First-principles data

Formula; System; Method; Remark; Result
amorphous ternary oxide containing indium and gallium in a mole ratio of 1 to 5; "O atom (of a hydroxyl; neighbours Ga at 1.86 Å (which has 4 O), In at 2.11 Å (6 O); H at 1.001 Å; 1.0 Å from the defect) at interstitial H (charge -1; as a hydroxyl; nearest metals Ga at 2.2 Å, Ga at 2.3 Å, In at 2.7 Å, Ga at 3.3 Å and Ga at 3.6 Å)"; HSE06 on r²SCAN geometries; "such values missed their lab check; a learned potential made the glass; the structure isn't a minimum in HSE06; it may ionize in a larger cell; metals trap two of the electrons, and in HSE06 such forms are almost never as stable as charge +1; the sign means little, as η is near 1"; "¹⁷O C_Q 5.48 MHz; η_Q 0.89"
SiO2 model cluster Si(OSiH3)F2-OSiH3 at the second intermediate of its silicon–oxygen bond cleavage by H3PO4 in aqueous medium; "3 further explicit waters, etchant at 1 mol/L, associative path; at this point: adduct"; B3LYP-D4/C-PCM; -; Si–O(leaving group) distance 1.635 angstrom
SiH3N(CH3)2 adsorbed on Si-terminated MnP-type RhSi(011) (axes b < a < c) precovered with 3.8 PF3 per nm²; 1.58 nm² cell; rev-vdW-DF2; "the layer rearranges into a higher form than its reference, and a lower one may exist; an adsorbed state may be short-lived; it may split as it lands"; "minimum bond length from adsorbed-species nitrogen to surface silicon 1.95 angstrom; minimum bond length from adsorbed-species silicon to surface rhodium 2.38 angstrom; shortest bond between an Si atom of the adsorbate and an Si atom of the surface 2.88 angstrom; minimum bond length from adsorbed-species hydrogen to surface rhodium 1.65 angstrom; intra-adsorbate C–N bond length 1.49 angstrom; intra-adsorbate N–Si bond length 1.88 angstrom"
Si-C bond rupture in the SiF3-C2H5 model cluster by HF(aq), representing a pristine or plasma-processed low-k film; plus 3 explicit H2O, etchant conc. 1 M, proceeding associatively; PBE0-D3(BJ)/SMD//B3LYP-D4; "this method missed its lab check; the change with temperature is unreliable"; log10 of the per-bond transition state theory rate in s⁻¹ at 80 °C in 1 M etchant -8.4
amorphous La2O3; reaction La-O + HCl → La-Cl + H-O of one molecule with one La-O bond, at one 2.82 Å bond picked as typical, with the attacked La bonded to 6 O, and the leaving O to 5 La at angles of 81°, 85°, 93° and 175° to the bond, before the molecule comes; r²SCAN+rVV10; a learned potential made the glass; "Bader atomic charge Q of the attacked lanthanum centre 2.00 e; AIM charge on the departing oxygen atom -1.39 e"
a-In–Ga–Zn–O with cation ratio In:Ga:Zn = 5:1:6; "O atom (bonded to 2 In and 2 Zn; 3.27 Å from the defect) at an O vacancy holding one H (charge +1; as H on metal; the missing O was bonded to 2 In and 2 Zn; nearest metals In at 1.8 Å, In at 2.1 Å, Zn at 2.4 Å, Zn at 2.7 Å and Zn at 2.9 Å)"; HSE06 on r²SCAN geometries; "such values missed their lab check; a learned potential made the glass; includes a lasting rearrangement of the glass"; ¹⁷O C_Q -1.96 MHz
an O vacancy with added 2 F near the interface of Al2O3 on 4H-SiC(0001); 0.8 Å into the amorphous Al2O3 from interface 1, the Si face, (0001), of 4H-SiC against Al2O3; HSE06; "one site in one model; includes a wider rearrangement of the stack; not checked against measurements"; "E_b relative to 2 free F atoms (positive if bound), at fixed charge q = 0 10.74 eV; binding energy (positive if bound) relative to 2 free F atoms (Fermi level at mid-gap of 4H-SiC) 10.74 eV; binding energy (positive if bound) relative to 2 free F atoms (Fermi level at the CBM of 4H-SiC) 10.74 eV"
4H-silicon carbide; Ca incorporated on the Si sublattice, 4H polytype, charge +1, spin 3/2, on the quasi-cubic site of Si, about Cs symmetry, nucleus: Ca with 5 C at 2.24 to 2.98 Å, part of the defect, 2.25 Å from the atom with the most spin; PBEsol on HSE06 geometries; "a state with opposed spins is lower; the ground state is unsure"; "⁴³Ca quadrupolar coupling constant C_Q -0.49 MHz; N↑ − N↓ in the atom's Voronoi cell 0.213 electrons"